Calculated properties

According to DFT-LDA, the (1 1 0) facet of B1 InSe (4.2 Å slab) has a DOS within ~0.2 eV of E<sub>F</sub> of 0.544 states/eV per atom.

According to GGA-PBE, Al<sub>3</sub>In (#139) has an enthalpy of formation of 0.15 eV/atom.

According to MACE-MPA-0 (machine-learned potential), Y<sub>3</sub>Sb<sub>2</sub>P (#71) has a mean atomic volume of 27.4 Å³/atom.

According to GGA-PBE, the (0 1 0) facet of Zr<sub>2</sub>Ti<sub>2</sub>VN<sub>5</sub> (#71) (4.4 Å slab) (remark: not the ground state) has a DOS within ~0.2 eV of E<sub>F</sub> of 0.585 states/eV per atom, a spin polarization ratio near the Fermi energy of 13.53 % and a maximum spin magnetic moment on a single atom of 0.927 μ_B.

According to AM05, Tl2ZnI2Cl2 (P21) has an incompressibility of 14 GPa.

According to GGA-PBE, a neutral Sn-on-Zn antisite (site 2 of 2) in Zn2SnGeO6 (R3) (40-atom cell) has an average outward breathing displacement of the defect's nearest neighbours of 0.199 Å and a max. displacement of host atoms of 0.207 Å.

According to r²SCAN, Hf2Ti2NbN5 (Imm2) (remark: doubtful: it includes the strain energy of another functional's geometry) has an enthalpy of formation of -1.74 eV/atom.

According to PW91, the (1 0 0) facet of Ni<sub>3</sub>Fe (#139) (7.0 Å slab) has a DOS within ~0.2 eV of E<sub>F</sub> of 1.100 states/eV per atom, a spin polarization ratio near the Fermi energy of -65.12 % and a maximum spin magnetic moment on a single atom of 3.050 μ_B.